formula; space group; system; method; remark; result
Al3CuHf2NiPdZr; Pm; -; DFT (r2SCAN); -; formation enthalpy -0.6 eV/atom
Ge2NiTa5Zr; Amm2; -; OFR2; doubtful: it includes the strain energy of another functional's geometry; mixing enthalpy with respect to P-62m Zr6NiGe2 and P-62m Ta6NiGe2 36.1 meV atom⁻¹
orthorhombic PtSi; -; Cd_Si, 1 in every 16 substituted; hybrid DFT (HSE06); -; N(E) within ~0.4 eV of EF 0.187 states/eV per atom
Ti2In; Cmcm; (010) surface, 14.4 Å film; MS-PBEl; -; WF 4.1 eV
Ca2NBr; R-3m; -; HSE06@PBE; -; calculated VBM–CBM gap 3.7 eV
GeSi2Ti5; Ama2; neutral V_Ge, 32-atom supercell, elemental reference states; DFT (PBEsol); -; defect formation energy 4.1 eV
Nb3Ru; -; thin (010)-oriented layer, around 9 Å thick, {110} surface in the parent cubic setting, substitutional Ta on the outermost Nb sites; DFT (PBEsol); -; N(E) within ~0.2 eV of EF 0.808 states/eV per atom
AlGe2InSr (11-20); P3m1; 4.4-Å-thick slab; hybrid DFT (HSE06); -; VBM depth below vacuum 4.3 eV